First-principles data

a-In-Ga-O (cation ratio In:Ga = 1:5), O atom (neighbours Ga at 1.90 Å (which has 4 O), Ga at 1.93 Å (4 O), Ga at 1.98 Å (4 O); 3.88 Å from the defect) at an O vacancy (charge +2; the missing O was bonded to 3 Ga; nearest metals Ga at 2.0 Å, Ga at 2.1 Å, Ga at 2.5 Å, In at 3.0 Å and Ga at 3.3 Å), spectrum broadened by 1 eV, photon energies calibrated using the experimental ZnO peak
functional: r2SCAN with a full core hole
remark: such values missed their lab check; a learned potential made the glass
onset of the O K-edge absorption (where the cross-section reaches 0.25 Mb): 532.94 eV
centroid of the O K-edge absorption (over 528 to 548 eV): 538.54 eV
peak energy of the O K-edge absorption (1st of 3 peaks): 534.4 eV
peak energy of the O K-edge absorption (2nd of 3 peaks): 536.4 eV
peak energy of the O K-edge absorption (3rd of 3 peaks): 538.7 eV

amorphous In-Ga oxide (In:Ga = 1:1), random O atom, defect-free
functional: r2SCAN with a full core hole
remark: such values missed their lab check; a learned potential made the glass
onset of the O K-edge absorption (where the cross-section reaches 0.25 Mb, with 1 eV broadening, calibrated to ZnO's measured peak, mean over the 7 sites where it's bonded to 3 In): 531.41 eV
onset of the O K-edge absorption (where the cross-section reaches 0.25 Mb, with 1 eV broadening, calibrated to ZnO's measured peak, mean over the 6 sites where it's bonded to 3 In and 1 Ga): 532.10 eV
onset of the O K-edge absorption (where the cross-section reaches 0.25 Mb, with 1 eV broadening, calibrated to ZnO's measured peak, mean over the 3 sites where it's bonded to 4 In): 531.77 eV
onset of the O K-edge absorption (where the cross-section reaches 0.25 Mb, with 1 eV broadening, calibrated to ZnO's measured peak, mean over the 17 sites where it's bonded to 1 In and 2 Ga): 532.34 eV
centroid of the O K-edge absorption (over 528 to 548 eV, with 1 eV broadening, calibrated to ZnO's measured peak, mean over 64 sites): 538.54 eV
centroid of the O K-edge absorption (over 528 to 548 eV, with 1 eV broadening, calibrated to ZnO's measured peak, lowest of 64 sites): 537.82 eV